Formula; Space group; Case; Method; Remark; Result; expt.
PtNiSi2; P21/m; -; r²SCAN; -; mean nearest-neighbour (NN) distance of platinum for a coordination number of 10 2.622 Å; -
Pd3S2; R32; (10-11) surface, 4.4 Å film; r²SCAN; -; "mean NN distance 2.375 Å; slab thickness between the outermost nuclei 2.220 Å; separation of the closest pair of atoms 2.370 Å"; -
Ge2Sn(001) surface; Imma, No. 74; 6.0 Å thick hydrogen-passivated film; r²SCAN; -; "z_max − z_min of the non-H nuclei in the slab 5.912 Å; d_min (non-H atoms only) 2.462 Å"; -
Sn5O6; P21/c; N substituting for O (site 3 of 3), 4.17% N; HSE; doubtful: a hybrid seldom loses a moment, so this one has probably kept a false state from its start; "calculated maximum gap around the Fermi energy 1.660 eV; calculated energy gap between occupied and unoccupied states 0.000 eV; total spin moment ms of the cell 0.000 Bohr magnetons; highest spin magnetic moment among all atomic sites 0.000 Bohr magnetons"; -
As3Ni4Y2Zn; C222, No. 21; Ni-site Au (site 2 of 3), 1-in-12 replacement; r2SCAN+rVV10; doubtful: it includes the strain energy of another functional's geometry; substitution energy 1.0 eV; -
Cl4Cu2KLi(001) surface; I222, No. 23; d_slab = 16.0 Å; HSE; -; calculated smallest valence-to-conduction band gap at the same k-point 3.832 eV; -
Ca5MgTe6; C2/m, No. 12; -; SevenNet-l3i5 (machine-learned potential); -; heat of formation -1.5 eV/atom; -
yttrium zirconate (Y2Zr2O7); C2/m, No. 12; (010) surface plane, d_slab = 4.7 Å; HSE; -; ionisation energy 6.1 eV; -
SSb2Te2; Pm, No. 6; 2D sheet, 1-layer-thick film; r2SCAN+rVV10; -; calculated Eg 1.0 eV; -
Cd5MgSe2Te4; P3m1, No. 156; -; HSE; -; "calculated maximum gap around the Fermi energy 1.291 eV; calculated energy gap between occupied and unoccupied states 1.291 eV"; -
In2Rh(10-10) surface; P-62m, No. 189; d_slab = 6.4 Å; GGA-PBEsol; doubtful; density of electronic states g(E) within roughly 0.2 eV on either side of the Fermi level 0.704 states/eV per atom; -
L12 Ni3Fe; Pm-3m; -; HSE; -; "density of electronic states g(E) within roughly 0.4 eV on either side of the Fermi level 0.262 states/eV per atom; electron spin polarization in an energy window around EF -13.41 %; highest spin magnetic moment among all atomic sites 3.523 Bohr magnetons"; ordered moment = 2.97 μB (Cu3Au type, for Fe, ordered, neutron diffraction)